r2SCAN+rVV10 predicts that W substituting for Pt in pyrite-type platinum pernitride (1 of 8 replaced) has a net spin moment of the cell of 2.058 μB and a largest spin moment on one atom of 1.528 μB. DFT-r2SCAN predicts that Mn substituting for Cd (site 1 of 2) in ordered Mg0.25Cd0.75Te (#25) (1 of 12 replaced) has a net spin moment of the cell of 5 μB and a largest spin moment on one atom of 4.526 μB.